Relaxed structures from a DFT study of Si substituting for Ni at the coincidence interface of Si-terminated NiSi2(111) with Ta-terminated WC-type TaN(0001)

They can include metastable forms and reference structures, such as a clean host or a free molecule. Learned potentials proposed many of the starting structures, and made any amorphous part.

A slab (N36Ni34Si71Ta48), relaxed in r2SCAN with the first 45 atoms held:
189
Lattice="9.52 3.2978 0 -7.616 6.5957 0 0 0 37.73" pbc="T T F"
N -1.901 5.497 13.609
N 4.792 1.668 13.718
N -0.963 2.733 13.705
N 0.956 4.913 13.718
N -4.764 6.067 13.705
N 5.685 6.612 13.718
N 0.023 7.691 13.705
N 0.003 0 13.788
N 1.926 2.192 13.76
N 6.664 3.868 13.76
N 3.811 4.398 13.818
N 2.843 7.133 13.76
Ta -2.244 3.912 15.079
Ta -0.357 5.992 15.079
Ta -3.102 6.586 15.079
Ta 6.405 2.235 15.177
Ta 0.641 3.232 15.177
Ta 4.386 7.726 15.177
Ta -1.255 1.158 15.26
Ta 3.573 2.709 15.299
Ta 5.392 5.036 15.299
Ta 2.468 5.448 15.299
Ta -5.982 7.107 15.26
Ta 1.534 8.226 15.26
Si 0.003 0 17.331
Si 5.538 3.339 17.341
Si 2.03 3.431 17.341
Si 3.864 6.423 17.341
Si -1.952 3.1 17.37
Si -3.952 6.74 17.37
Si 0.2 6.652 17.37
Ni -1.901 5.497 17.716
Ni 0.037 2.179 18.001
Ni -5.744 5.477 18.001
Ni 0.003 8.835 18.001
Ni 3.757 2.242 18.319
Ni 5.705 5.429 18.319
Ni 1.97 5.522 18.319
Si -3.797 4.417 18.76
Si -0.018 4.395 18.76
Si -1.888 7.679 18.76
Si 1.878 1.1 18.882
Si 7.633 4.373 18.882
Si 1.921 7.72 18.882
Si 3.811 4.398 19.055
Si 0.328 9.336 4.548
Ta 1.595 0.554 6.513
Ta -1.262 1.129 6.493
Ta 6.32 2.191 6.491
Ta 3.48 2.739 6.51
Ta 0.632 3.314 6.506
Ta -2.209 3.861 6.499
Ta 5.391 4.952 6.516
Ta 2.559 5.493 6.511
Ta -0.314 6.04 6.503
Ta -3.189 6.601 6.499
Ta 4.452 7.681 6.506
Ta 1.616 8.224 6.496
N 0.007 0.003 7.973
N 4.747 1.649 7.976
N 1.911 2.199 7.979
N -0.945 2.763 7.975
N 6.662 3.853 7.973
N 3.809 4.401 7.982
N 0.956 4.943 7.974
N -1.901 5.494 7.965
N -4.758 6.05 7.973
N 5.708 6.596 7.974
N 2.87 7.134 7.982
N 0.003 7.694 7.966
Ta 1.588 0.551 9.404
Ta -1.267 1.1 9.399
Ta 6.35 2.202 9.393
Ta 3.494 2.752 9.409
Ta 0.64 3.296 9.399
Ta -2.221 3.846 9.386
Ta -5.077 4.398 9.399
Ta 5.396 4.947 9.408
Ta 2.542 5.495 9.409
Ta -0.312 6.048 9.385
Ta -3.171 6.598 9.386
Ta 1.591 8.246 9.399
N 4.764 1.66 10.843
N -0.948 2.742 10.841
N 0.962 4.942 10.844
N -1.901 5.497 10.818
N -4.764 6.05 10.842
N 5.706 6.593 10.844
N 0.008 7.702 10.84
N 0.001 0 10.859
N 1.912 2.197 10.858
N 6.667 3.852 10.856
N 3.811 4.398 10.868
N 2.854 7.143 10.857
Ta 1.588 0.554 12.315
Ta 6.357 2.21 12.295
Ta 3.499 2.755 12.329
Ta 0.643 3.287 12.297
Ta -2.226 3.84 12.257
Ta 8.251 4.394 12.314
Ta 5.39 4.949 12.328
Ta 2.543 5.49 12.329
Ta -0.305 6.044 12.257
Ta -3.173 6.607 12.257
Ta 4.432 7.697 12.297
Ta 1.593 8.245 12.314
Si -1.899 5.498 20.214
Si 0.003 2.197 20.357
Si -5.709 5.5 20.357
Si 0.007 8.795 20.355
Si 3.805 2.222 20.545
Si 1.932 5.495 20.546
Si 5.702 5.478 20.546
Ni -3.796 4.44 21.144
Ni -0.035 4.383 21.149
Ni -1.865 7.669 21.149
Ni 1.876 1.081 21.217
Ni 7.654 4.378 21.22
Ni 1.906 7.735 21.221
Ni 3.811 4.397 21.386
Si 0.006 0.002 22.037
Si -1.915 3.301 21.965
Si 1.875 3.288 21.998
Si 5.741 3.275 21.999
Si -3.792 6.608 21.964
Si 0.01 6.58 21.97
Si 3.821 6.631 21.994
Si 1.899 1.089 23.546
Si -3.797 4.424 23.5
Si -0.018 4.39 23.505
Si -1.878 7.684 23.506
Si 3.812 4.401 23.641
Si 7.644 4.392 23.55
Si 1.903 7.715 23.551
Ni -1.917 3.298 24.301
Ni 1.877 3.29 24.33
Ni 5.739 3.285 24.332
Ni -3.792 6.615 24.301
Ni 0.01 6.579 24.315
Ni 3.818 6.633 24.319
Ni -7.603 6.598 24.378
Si -0.02 2.205 25.121
Si 3.808 2.203 25.099
Si -5.686 5.513 25.127
Si -1.909 5.493 25.101
Si 1.915 5.502 25.1
Si 5.711 5.506 25.106
Si 0.012 8.78 25.114
Si -1.908 3.304 26.641
Si -3.802 6.6 26.64
Si 1.894 3.299 26.665
Si 5.723 3.301 26.667
Si -7.604 6.596 26.691
Si -0.004 6.589 26.654
Si 3.816 6.613 26.654
Ni -0.007 2.204 27.441
Ni 3.808 2.207 27.42
Ni -1.918 5.49 27.434
Ni 1.907 5.501 27.42
Ni 5.712 5.514 27.437
Ni 0.006 8.786 27.432
Ni -5.682 5.499 27.459
Si 1.901 1.106 28.209
Si -0.002 4.408 28.205
Si 3.812 4.4 28.201
Si 7.607 4.396 28.205
Si -1.904 7.689 28.2
Si 1.918 7.703 28.204
Si -3.803 4.397 28.356
Si -0.017 2.2 29.812
Si 3.82 2.186 29.801
Si -5.587 5.444 29.846
Si -2.011 5.424 29.832
Si 1.914 5.513 29.801
Si 5.709 5.621 29.833
Si 0.005 8.79 29.789
Ni 1.911 1.096 30.483
Ni -0.01 4.402 30.478
Ni 3.816 4.409 30.475
Ni 7.582 4.404 30.481
Ni -1.895 7.657 30.475
Ni 1.938 7.722 30.479
Si -0.019 0.025 31.188
Si -1.95 3.329 31.215
Si 1.907 3.305 31.202
Si 5.703 3.264 31.184
Si -3.806 6.544 31.219
Si 0.038 6.608 31.188
Si 3.869 6.626 31.211

A slab (N36Ni34Si71Ta48), relaxed in r2SCAN with the first 45 atoms held:
189
Lattice="9.52 3.2978 0 -7.616 6.5957 0 0 0 37.73" pbc="T T F"
N -1.901 5.497 13.609
N 4.792 1.668 13.718
N -0.963 2.733 13.705
N 0.956 4.913 13.718
N -4.764 6.067 13.705
N 5.685 6.612 13.718
N 0.023 7.691 13.705
N 0.003 0 13.788
N 1.926 2.192 13.76
N 6.664 3.868 13.76
N 3.811 4.398 13.818
N 2.843 7.133 13.76
Ta -2.244 3.912 15.079
Ta -0.357 5.992 15.079
Ta -3.102 6.586 15.079
Ta 6.405 2.235 15.177
Ta 0.641 3.232 15.177
Ta 4.386 7.726 15.177
Ta -1.255 1.158 15.26
Ta 3.573 2.709 15.299
Ta 5.392 5.036 15.299
Ta 2.468 5.448 15.299
Ta -5.982 7.107 15.26
Ta 1.534 8.226 15.26
Si 0.003 0 17.331
Si 5.538 3.339 17.341
Si 2.03 3.431 17.341
Si 3.864 6.423 17.341
Si -1.952 3.1 17.37
Si -3.952 6.74 17.37
Si 0.2 6.652 17.37
Ni -1.901 5.497 17.716
Ni 0.037 2.179 18.001
Ni -5.744 5.477 18.001
Ni 0.003 8.835 18.001
Ni 3.757 2.242 18.319
Ni 5.705 5.429 18.319
Ni 1.97 5.522 18.319
Si -3.797 4.417 18.76
Si -0.018 4.395 18.76
Si -1.888 7.679 18.76
Si 1.878 1.1 18.882
Si 7.633 4.373 18.882
Si 1.921 7.72 18.882
Si 3.811 4.398 19.055
Si -3.49 4.937 4.544
Ta 1.582 0.556 6.515
Ta -1.251 1.095 6.509
Ta 6.345 2.216 6.506
Ta 3.502 2.764 6.51
Ta 0.645 3.283 6.507
Ta -2.194 3.826 6.486
Ta 5.395 4.938 6.515
Ta 2.527 5.5 6.511
Ta -0.305 6.05 6.505
Ta -3.166 6.629 6.484
Ta 4.415 7.686 6.492
Ta 1.58 8.234 6.509
N 0.001 0.004 7.98
N 4.765 1.669 7.976
N 1.905 2.2 7.98
N -0.936 2.736 7.976
N 6.664 3.847 7.979
N 3.811 4.395 7.983
N 0.961 4.949 7.975
N -1.897 5.499 7.958
N -4.763 6.051 7.968
N 5.711 6.59 7.968
N 2.843 7.14 7.981
N 0.008 7.698 7.974
Ta 1.589 0.551 9.404
Ta -1.267 1.099 9.405
Ta 6.351 2.202 9.399
Ta 3.493 2.751 9.409
Ta 0.64 3.298 9.399
Ta -2.22 3.846 9.38
Ta -5.078 4.397 9.394
Ta 5.396 4.948 9.408
Ta 2.544 5.495 9.409
Ta -0.313 6.047 9.385
Ta -3.172 6.599 9.38
Ta 1.591 8.247 9.405
N 4.764 1.659 10.843
N -0.948 2.742 10.841
N 0.963 4.942 10.844
N -1.903 5.497 10.816
N -4.762 6.048 10.84
N 5.706 6.595 10.842
N 0.008 7.7 10.842
N 0.003 0.001 10.861
N 1.912 2.197 10.858
N 6.665 3.854 10.858
N 3.811 4.398 10.869
N 2.855 7.143 10.857
Ta 1.588 0.554 12.316
Ta 6.357 2.21 12.297
Ta 3.499 2.755 12.329
Ta 0.643 3.287 12.297
Ta -2.226 3.841 12.256
Ta 8.251 4.394 12.316
Ta 5.39 4.95 12.328
Ta 2.544 5.49 12.329
Ta -0.305 6.044 12.257
Ta -3.173 6.606 12.256
Ta 4.433 7.697 12.295
Ta 1.594 8.245 12.316
Si -1.9 5.498 20.214
Si 0.002 2.197 20.357
Si -5.71 5.5 20.357
Si 0.007 8.795 20.355
Si 3.804 2.222 20.546
Si 1.931 5.494 20.546
Si 5.701 5.478 20.546
Ni -3.797 4.44 21.144
Ni -0.036 4.383 21.149
Ni -1.866 7.669 21.149
Ni 1.875 1.081 21.218
Ni 7.653 4.378 21.22
Ni 1.905 7.735 21.221
Ni 3.81 4.397 21.386
Si 0.005 0.002 22.037
Si -1.916 3.301 21.965
Si 1.874 3.288 21.998
Si 5.74 3.275 22
Si -3.793 6.608 21.964
Si 0.009 6.58 21.97
Si 3.82 6.631 21.994
Si 1.897 1.089 23.546
Si -3.798 4.424 23.5
Si -0.02 4.39 23.505
Si -1.88 7.684 23.506
Si 3.811 4.401 23.642
Si 7.642 4.392 23.55
Si 1.901 7.714 23.551
Ni -1.919 3.298 24.301
Ni 1.875 3.29 24.33
Ni 5.737 3.285 24.333
Ni -3.794 6.614 24.301
Ni 0.008 6.579 24.315
Ni 3.817 6.633 24.319
Ni -7.604 6.597 24.378
Si -0.022 2.205 25.122
Si 3.807 2.203 25.1
Si -5.689 5.513 25.127
Si -1.91 5.492 25.102
Si 1.913 5.501 25.1
Si 5.709 5.505 25.106
Si 0.01 8.78 25.115
Si -1.91 3.303 26.641
Si -3.804 6.6 26.641
Si 1.892 3.298 26.665
Si 5.72 3.301 26.668
Si -7.607 6.596 26.691
Si -0.006 6.589 26.655
Si 3.814 6.612 26.654
Ni -0.01 2.203 27.442
Ni 3.806 2.207 27.421
Ni -1.92 5.489 27.434
Ni 1.904 5.501 27.42
Ni 5.71 5.514 27.437
Ni 0.003 8.785 27.433
Ni -5.685 5.498 27.459
Si 1.899 1.105 28.21
Si -0.004 4.408 28.205
Si 3.81 4.4 28.201
Si 7.604 4.395 28.206
Si -1.906 7.689 28.2
Si 1.915 7.702 28.205
Si -3.806 4.396 28.357
Si -0.02 2.2 29.813
Si 3.817 2.186 29.802
Si -5.59 5.443 29.846
Si -2.013 5.424 29.832
Si 1.912 5.513 29.801
Si 5.707 5.621 29.833
Si 0.002 8.79 29.79
Ni 1.909 1.096 30.483
Ni -0.013 4.402 30.478
Ni 3.814 4.409 30.475
Ni 7.579 4.404 30.482
Ni -1.897 7.657 30.476
Ni 1.935 7.721 30.48
Si -0.021 0.025 31.189
Si -1.952 3.329 31.216
Si 1.905 3.304 31.203
Si 5.7 3.264 31.186
Si -3.809 6.544 31.22
Si 0.035 6.607 31.19
Si 3.866 6.625 31.212

A slab (N36Ni34Si71Ta48), relaxed in r2SCAN with the first 45 atoms held:
189
Lattice="9.52 3.2978 0 -7.616 6.5957 0 0 0 37.73" pbc="T T F"
N -1.901 5.497 13.609
N 4.792 1.668 13.718
N -0.963 2.733 13.705
N 0.956 4.913 13.718
N -4.764 6.067 13.705
N 5.685 6.612 13.718
N 0.023 7.691 13.705
N 0.003 0 13.788
N 1.926 2.192 13.76
N 6.664 3.868 13.76
N 3.811 4.398 13.818
N 2.843 7.133 13.76
Ta -2.244 3.912 15.079
Ta -0.357 5.992 15.079
Ta -3.102 6.586 15.079
Ta 6.405 2.235 15.177
Ta 0.641 3.232 15.177
Ta 4.386 7.726 15.177
Ta -1.255 1.158 15.26
Ta 3.573 2.709 15.299
Ta 5.392 5.036 15.299
Ta 2.468 5.448 15.299
Ta -5.982 7.107 15.26
Ta 1.534 8.226 15.26
Si 0.003 0 17.331
Si 5.538 3.339 17.341
Si 2.03 3.431 17.341
Si 3.864 6.423 17.341
Si -1.952 3.1 17.37
Si -3.952 6.74 17.37
Si 0.2 6.652 17.37
Ni -1.901 5.497 17.716
Ni 0.037 2.179 18.001
Ni -5.744 5.477 18.001
Ni 0.003 8.835 18.001
Ni 3.757 2.242 18.319
Ni 5.705 5.429 18.319
Ni 1.97 5.522 18.319
Si -3.797 4.417 18.76
Si -0.018 4.395 18.76
Si -1.888 7.679 18.76
Si 1.878 1.1 18.882
Si 7.633 4.373 18.882
Si 1.921 7.72 18.882
Si 3.811 4.398 19.055
Ta 1.588 0.552 6.509
Ta -1.267 1.099 6.509
Ta 6.35 2.201 6.506
Ta 3.493 2.751 6.511
Ta 0.638 3.298 6.506
Ta -2.219 3.847 6.5
Ta -5.076 4.398 6.506
Ta 5.396 4.947 6.511
Ta 2.543 5.497 6.511
Ta -0.313 6.048 6.5
Ta -3.172 6.598 6.5
Ta 1.59 8.246 6.509
N 0.003 0.001 7.983
N 4.762 1.654 7.977
N 1.908 2.2 7.982
N -0.948 2.747 7.976
N 6.666 3.85 7.982
N 3.811 4.398 7.986
N 0.958 4.946 7.977
N -1.901 5.498 7.968
N -4.76 6.048 7.976
N 5.712 6.595 7.977
N 2.858 7.145 7.982
N 0.004 7.698 7.976
Ta 1.588 0.551 9.402
Ta -1.267 1.099 9.402
Ta 6.35 2.202 9.396
Ta 3.494 2.751 9.406
Ta 0.639 3.297 9.396
Ta -2.22 3.847 9.383
Ta -5.077 4.398 9.396
Ta 5.395 4.947 9.406
Ta 2.543 5.496 9.406
Ta -0.312 6.047 9.383
Ta -3.172 6.599 9.383
Ta 1.59 8.246 9.402
N 4.764 1.659 10.845
N -0.948 2.742 10.842
N 0.962 4.942 10.845
N -1.901 5.497 10.819
N -4.764 6.049 10.843
N 5.706 6.593 10.845
N 0.008 7.701 10.842
N 0.003 0.001 10.862
N 1.912 2.198 10.858
N 6.666 3.853 10.858
N 3.811 4.398 10.869
N 2.855 7.143 10.858
Ta 1.588 0.554 12.315
Ta 6.357 2.21 12.296
Ta 3.499 2.755 12.328
Ta 0.643 3.287 12.296
Ta -2.226 3.841 12.256
Ta 8.251 4.394 12.315
Ta 5.39 4.949 12.328
Ta 2.543 5.489 12.328
Ta -0.304 6.044 12.256
Ta -3.173 6.607 12.256
Ta 4.433 7.697 12.296
Ta 1.593 8.245 12.315
Si -1.903 5.498 20.215
Si 0.001 2.199 20.358
Si -5.711 5.502 20.357
Si 0.006 8.795 20.358
Si 3.802 2.223 20.546
Si 1.929 5.495 20.545
Si 5.698 5.481 20.546
Ni -3.801 4.441 21.149
Ni -0.039 4.386 21.147
Ni -1.869 7.668 21.148
Ni 1.874 1.083 21.219
Ni 7.651 4.381 21.219
Ni 1.906 7.734 21.218
Ni 3.807 4.398 21.386
Si 0.002 0.002 22.03
Si -1.918 3.303 21.964
Si 1.869 3.291 21.998
Si 5.738 3.274 21.992
Si -3.796 6.61 21.968
Si 0.009 6.584 21.97
Si 3.818 6.63 21.998
Si 1.895 1.092 23.55
Si -3.804 4.426 23.507
Si -0.023 4.396 23.504
Si 7.636 4.396 23.549
Si -1.883 7.678 23.506
Si 1.905 7.716 23.549
Si 3.807 4.399 23.642
Ni -1.922 3.305 24.299
Ni 1.866 3.295 24.328
Ni 5.734 3.276 24.316
Ni -3.8 6.615 24.31
Ni 0.015 6.589 24.31
Ni 3.817 6.625 24.328
Ni 0.004 0.004 24.362
Si -0.03 2.203 25.121
Si 3.799 2.209 25.097
Si -5.702 5.513 25.118
Si -1.902 5.504 25.093
Si 1.908 5.501 25.109
Si 5.715 5.49 25.098
Si 0.009 8.789 25.12
Si -1.914 3.306 26.643
Si 0.001 0.008 26.679
Si 1.882 3.3 26.668
Si 5.719 3.29 26.656
Si -3.807 6.604 26.653
Si 0.002 6.603 26.653
Si 3.813 6.607 26.667
Ni -0.03 2.204 27.441
Ni 3.792 2.207 27.413
Ni -5.7 5.501 27.435
Ni -1.901 5.511 27.412
Ni 1.905 5.503 27.435
Ni 5.719 5.487 27.417
Ni 0.005 8.802 27.44
Si 1.895 1.108 28.213
Si -3.802 4.399 28.21
Si -0.004 4.404 28.22
Si 3.808 4.404 28.215
Si -1.912 7.702 28.208
Si 1.907 7.701 28.222
Si 7.609 4.395 28.365
Si -0.087 2.153 29.794
Si 3.77 2.196 29.807
Si -5.687 5.472 29.818
Si -1.892 5.533 29.806
Si 1.903 5.499 29.815
Si 5.793 5.451 29.782
Si -0.001 8.884 29.792
Ni 1.849 1.073 30.497
Ni -3.752 4.366 30.493
Ni -0.012 4.367 30.506
Ni 3.842 4.41 30.501
Ni 1.88 7.722 30.508
Ni -1.909 7.759 30.492
Si -1.901 3.107 31.24
Si 1.926 3.292 31.213
Si 5.872 3.402 31.234
Si 9.346 3.391 31.236
Si -3.811 6.597 31.242
Si -0.026 6.585 31.22
Si 3.807 6.624 31.215
Si 7.61 4.397 32.588

A slab (N36Ni35Si70Ta48), relaxed in r2SCAN with the first 45 atoms held:
189
Lattice="9.52 3.2978 0 -7.616 6.5957 0 0 0 37.73" pbc="T T F"
N -1.901 5.497 13.609
N 4.792 1.668 13.718
N -0.963 2.733 13.705
N 0.956 4.913 13.718
N -4.764 6.067 13.705
N 5.685 6.612 13.718
N 0.023 7.691 13.705
N 0.003 0 13.788
N 1.926 2.192 13.76
N 6.664 3.868 13.76
N 3.811 4.398 13.818
N 2.843 7.133 13.76
Ta -2.244 3.912 15.079
Ta -0.357 5.992 15.079
Ta -3.102 6.586 15.079
Ta 6.405 2.235 15.177
Ta 0.641 3.232 15.177
Ta 4.386 7.726 15.177
Ta -1.255 1.158 15.26
Ta 3.573 2.709 15.299
Ta 5.392 5.036 15.299
Ta 2.468 5.448 15.299
Ta -5.982 7.107 15.26
Ta 1.534 8.226 15.26
Si 0.003 0 17.331
Si 5.538 3.339 17.341
Si 2.03 3.431 17.341
Si 3.864 6.423 17.341
Si -1.952 3.1 17.37
Si -3.952 6.74 17.37
Si 0.2 6.652 17.37
Ni -1.901 5.497 17.716
Ni 0.037 2.179 18.001
Ni -5.744 5.477 18.001
Ni 0.003 8.835 18.001
Ni 3.757 2.242 18.319
Ni 5.705 5.429 18.319
Ni 1.97 5.522 18.319
Si -3.797 4.417 18.76
Si -0.018 4.395 18.76
Si -1.888 7.679 18.76
Si 1.878 1.1 18.882
Si 7.633 4.373 18.882
Si 1.921 7.72 18.882
Si 3.811 4.398 19.055
Ta 1.588 0.552 6.509
Ta -1.267 1.099 6.509
Ta 6.35 2.201 6.506
Ta 3.493 2.751 6.511
Ta 0.638 3.298 6.506
Ta -2.22 3.847 6.5
Ta -5.076 4.398 6.506
Ta 5.396 4.947 6.511
Ta 2.543 5.497 6.511
Ta -0.313 6.048 6.5
Ta -3.172 6.598 6.5
Ta 1.59 8.246 6.509
N 0.003 0.001 7.983
N 4.762 1.654 7.977
N 1.908 2.2 7.982
N -0.948 2.747 7.976
N 6.666 3.85 7.982
N 3.811 4.398 7.986
N 0.958 4.946 7.977
N -1.901 5.498 7.968
N -4.76 6.048 7.976
N 5.712 6.595 7.977
N 2.858 7.145 7.982
N 0.004 7.698 7.976
Ta 1.588 0.551 9.402
Ta -1.267 1.099 9.402
Ta 6.35 2.202 9.396
Ta 3.494 2.751 9.406
Ta 0.639 3.297 9.396
Ta -2.22 3.847 9.383
Ta -5.077 4.398 9.396
Ta 5.395 4.947 9.406
Ta 2.543 5.496 9.406
Ta -0.312 6.047 9.383
Ta -3.172 6.599 9.383
Ta 1.59 8.246 9.402
N 4.764 1.659 10.845
N -0.948 2.742 10.843
N 0.962 4.942 10.845
N -1.901 5.497 10.819
N -4.764 6.049 10.843
N 5.706 6.593 10.845
N 0.008 7.701 10.842
N 0.003 0.001 10.862
N 1.912 2.198 10.859
N 6.666 3.854 10.858
N 3.811 4.398 10.869
N 2.855 7.143 10.858
Ta 1.588 0.554 12.315
Ta 6.357 2.21 12.296
Ta 3.499 2.755 12.328
Ta 0.643 3.287 12.296
Ta -2.226 3.841 12.256
Ta 8.251 4.394 12.315
Ta 5.39 4.95 12.328
Ta 2.543 5.489 12.327
Ta -0.305 6.044 12.256
Ta -3.173 6.607 12.256
Ta 4.433 7.697 12.296
Ta 1.593 8.245 12.315
Si -1.9 5.497 20.214
Si 0.005 2.198 20.354
Si -5.708 5.496 20.355
Si 0.01 8.793 20.358
Si 3.803 2.22 20.545
Si 1.931 5.492 20.546
Si 5.701 5.475 20.544
Ni -3.796 4.435 21.147
Ni -1.868 7.668 21.147
Ni 1.875 1.075 21.215
Ni -0.037 4.383 21.152
Ni 7.66 4.379 21.212
Ni 1.912 7.731 21.227
Ni 3.81 4.395 21.387
Si -1.915 3.298 21.97
Si 1.872 3.283 21.992
Si 5.746 3.276 21.99
Si -7.611 6.594 22.037
Si -3.794 6.604 21.962
Si 0.01 6.582 21.969
Si 3.824 6.626 22.005
Si 1.894 1.078 23.544
Si -3.798 4.418 23.503
Si -0.021 4.392 23.507
Si 7.646 4.394 23.539
Si -1.879 7.68 23.502
Si 3.808 4.392 23.641
Si 1.913 7.709 23.559
Ni -1.918 3.295 24.309
Ni 1.865 3.273 24.318
Ni 5.749 3.284 24.311
Ni -3.796 6.607 24.3
Ni 0.013 6.59 24.313
Ni 3.831 6.617 24.346
Ni -7.612 6.593 24.377
Si -0.028 2.193 25.132
Si 3.815 2.205 25.069
Si -5.697 5.51 25.125
Si -1.902 5.497 25.088
Si 1.91 5.485 25.084
Si 5.724 5.488 25.122
Si 0.012 8.785 25.131
Si -1.915 3.305 26.649
Si 5.731 3.301 26.643
Si -3.811 6.597 26.639
Si 0.001 0.001 26.697
Si 1.88 3.279 26.652
Si 0.004 6.602 26.653
Si 3.823 6.603 26.687
Ni 3.815 2.208 27.367
Ni -5.705 5.506 27.444
Ni -1.905 5.508 27.4
Ni 1.901 5.477 27.388
Ni -0.033 2.204 27.472
Ni 5.73 5.487 27.48
Ni -0.004 8.799 27.472
Si 1.916 1.109 28.191
Si -3.813 4.421 28.219
Si -0.007 4.405 28.205
Si 3.802 4.387 28.192
Si -1.909 7.698 28.195
Si 1.916 7.675 28.203
Si 7.628 4.379 28.294
Si 3.834 2.208 29.719
Si 1.915 5.429 29.761
Si -1.898 5.533 29.758
Si 0.001 2.155 29.877
Si -5.758 5.516 29.893
Si 5.803 5.466 29.865
Si 0.044 8.789 29.874
Ni 2.008 1.151 30.429
Ni 1.913 7.555 30.437
Ni -3.774 4.401 30.486
Ni -0.024 4.363 30.486
Ni 3.853 4.394 30.476
Ni -1.885 7.721 30.48
Ni 9.387 3.365 30.708
Si 1.939 3.296 31.181
Si -3.795 6.602 31.189
Si 0.009 6.563 31.185
Si 3.828 6.598 31.204
Si 7.599 4.396 31.336
Si 5.58 3.212 31.368
Si -1.912 3.437 31.364
